Calculated properties

Ba6SnGeO2 in Fm-3m
functional: AM05
remark: doubtful: the cell and its end members may not have kept one structure
excess enthalpy over a mechanical mixture of Pm-3m Ba3SnO and Pm-3m Ba3GeO: 2.393 meV atom⁻¹